First-principles data

## BH3 adsorbed on bare CoSi2(111), ending in a Si-Co-Si trilayer, coverage 0.91 per nm², intact
rev-vdW-DF2 results
remark: not checked against measurements
adsorption energy relative to ½ B$_{2}$H$_{6}$: -0.47 eV

## polar Pca2₁ phase of Hf$_{0.5}$Zr$_{0.5}$O$_{2}$ with 6.25 cat.% Sc and compensating vacancies on 1.56% of O sites, (111) film at +2% biaxial strain, one quasi-random Hf15Zr15Sc2O63 cell, uniform polarization reversal with oxygen crossing the cation planes, through Pbcm
HSE06 on r2SCAN+rVV10 geometries results
remark: not checked against measurements
energy barrier to polarisation reversal, ΔE$_{b}$: 186.1 meV per formula unit

## freestanding (110) film of cubic-phase CeO$_{2}$ (fluorite, space group Fm-3m) with a thickness of 8 cation layers, at -2% biaxial strain, bare
r2SCAN+rVV10 results
remark: not checked against measurements
⟨q$_{Bader}$⟩ of cations in cation layer 1 (surface layer = 1, average of both faces): 2.31 e
⟨q$_{Bader}$⟩ of cations in cation layer 2 (surface layer = 1, average of both faces): 2.38 e
⟨q$_{Bader}$⟩ of cations in cation layer 3 (surface layer = 1, average of both faces): 2.38 e
⟨q$_{Bader}$⟩ of cations in cation layer 4 (surface layer = 1, average of both faces): 2.38 e

## the gas-phase reaction CH3CH(CH3)CHC(CH3)CH3 → Hdmpd + H2, Hdmpd: 2,4-dimethyl-1,3-pentadiene
PBE0-D3(BJ) results
remark: the same calculation in ωB97M-V missed its lab check on main-group barriers
single-step activation enthalpy at 298 K: 254.5 kJ mol⁻¹
activation entropy of an individual reaction step at 298 K and 1 bar: -7 J/(mol K)

## amorphous Ga-Zn oxide (Ga:Zn = 5:1), O atom (bonded to 3 Ga; 3.13 Å from the defect) at an O vacancy holding one H (charge +1; as H on metal; the missing O was bonded to 3 Ga; nearest metals Ga at 1.7 Å, Ga at 1.8 Å, Ga at 2.2 Å, Ga at 3.5 Å and Ga at 3.5 Å)
r2SCAN meta-GGA results
remark: not checked against measurements; a learned potential made the glass; without the cell's charged background, about 0.2 eV higher per unit of positive charge; with the core hole its sign may differ
initial-state chemical shift of the O 1s binding energy from its mean in the defect-free film: 0.66 eV
ΔE$_{B}$(O 1s, initial state) with respect to the same site in the defect-free cell: 0.17 eV

## an interstitial O2 molecule in amorphous InGaZnO4, at a site beside a void where it rests at charge 0 as a triplet O2 molecule, with O bonded to no metal, and O bonded to no metal
HSE06 hybrid DFT results
remark: a learned potential made the glass; not checked against measurements, and a related check on crystals missed; one site in one model; includes a lasting rearrangement of the glass
effective two-electron correlation energy (U_eff): 0.75 eV

## gas-phase reaction Zn(iPr-amd)(C2H5) → ZnH(iPr-amd) + C2H4, iPr-amd: N,N'-diisopropylacetamidinate
rev-vdW-DF2//PBE0-D3(BJ) results
remark: the same calculation in ωB97M-V missed its lab check on main-group barriers
single-step activation enthalpy at 298 K: 173.7 kJ mol⁻¹

## otherwise H-covered Si(001) with a (2×1) reconstruction, reaction GeH3* + H* → GeH2* + H2(g) (elimination from an adsorbed fragment; the group's H leaves with the other site's H) at neighbouring atoms of two dimers in one row (Si-GeH3 and Si-H), 2.36 nm² cell
r2SCAN+rVV10 results
remark: not checked against measurements
activation energy: 2.83 eV
reverse activation energy from the adsorbed products: 1.76 eV

## dried a-SiO$_{2}$ with strained, exposed Si atoms and 1.4 free OH groups per nm², C atom (bonded to 2 O and C) of intact adsorbed EtCOOH, coverage 0.69 per nm²
HSE06 ΔSCF on r2SCAN+rVV10 geometries results
remark: not checked against measurements; one small patch, and a learned potential made the glass; the surface is metastable, as it has a lower form; at best metastable, as a reacted form is lower; less sure, as electrons probably drifted into a level that the hole pulls down
core-level C 1s binding-energy shift (relative to C bonded to 2 O and C in gaseous EtCOOH): 1.03 eV

## HI(a) + Cl(a) → HCl(a) + I(a) on Co(0001)
rev-vdW-DF2 results
remark: not checked against measurements
ΔE$_{rxn}$ (species adsorbed separately): -0.24 eV

## otherwise H-covered Si(110), reaction Si2H5* + H* → SiH2* + SiH4(g) (elimination from an adsorbed fragment; the group's SiH3 leaves with the other site's H, and its Si atom bonds to that site) at two bonded surface atoms (Ge-Si2H5 and Ge-H), 1.25 nm² cell
transition-state theory on rev-vdW-DF2//r2SCAN+rVV10 results
remark: not checked against measurements; a lower path may exist
log_10 of the elementary rate constant k in s⁻¹ for passage over the barrier at T = 400 °C: -3.5
log_10 of the elementary rate constant k in s⁻¹ for passage over the barrier at T = 600 °C: 0.5
log_10 of the elementary rate constant k in s⁻¹ for passage over the barrier at T = 800 °C: 3.1
log_10 of the elementary rate constant k in s⁻¹ for passage over the barrier at T = 1000 °C: 4.8

## hexagonal BN, H–C complex (H$_{\mathrm{i}}$–C$_{\mathrm{N}}$), at the measured lattice, charge 0, C3v symmetry, atom: the defect's H, with 1 C as neighbours
r2SCAN meta-GGA results
Einstein frequency along the stiffest axis (all other atoms fixed): 2871 1/cm
second-highest vibrational wavenumber from the single-atom partial Hessian (all other atoms frozen): 742 1/cm
single-atom vibrational frequency in the softest direction with all other atoms frozen: 739 1/cm

## SiMe2(NMe2)2 adsorbed on bare bixbyite Y2O3(111), coverage 0.52 per nm², intact
r2SCAN+rVV10 results
deformation energy of the surface: 0.14 eV
molecular deformation energy on adsorption: 0.55 eV
interaction energy between the distorted adsorbate and distorted surface: -2.30 eV
nonlocal dispersion contribution to the adsorption energy: -0.69 eV

## S-covered RuAl(110) at a coverage of 16.0 S atoms/nm², starting from the clean surface, reaction S(g) → S(surface), 1.00 nm² cell
RPBE//r2SCAN+rVV10 results
remark: r2SCAN+rVV10 missed its lab check; a rebuilt layer, which a real surface needn't reach; r2SCAN+rVV10's magnetism here may be an artefact
average reaction energy from zero to this coverage: -3.80 eV

## neutral Li atom interacting with a neutral Rh atom in vacuum, lowest electronic state found, head-on collision, by centre-of-mass energy
scalar-relativistic Hartree-Fock results
remark: not checked against measurements
internuclear separation at closest approach for E = 1 eV: 1.873 angstrom
internuclear separation at closest approach for E = 3 eV: 1.578 angstrom
internuclear separation at closest approach for E = 10 eV: 1.218 angstrom
internuclear separation at closest approach for E = 30 eV: 0.955 angstrom
internuclear separation at closest approach for E = 100 eV: 0.703 angstrom
internuclear separation at closest approach for E = 300 eV: 0.4991 angstrom

## reaction RuCp2* → Ru(cyclo[CCHCHCHCH])(Cp)* + H* on Ru/Si-terminated CsCl-type RuSi(110)
rev-vdW-DF2 results
remark: the barrier may be too low, as DFT didn't follow the whole path
TS C···H distance (bond cleavage): 1.57 angstrom
ν$_{imag}$ of the transition state (magnitude, slab frozen): 532 1/cm
net QTAIM charge on the adsorbate in the transition state: 0.21 e
zero-point vibrational energy correction to the forward reaction barrier: -0.13 eV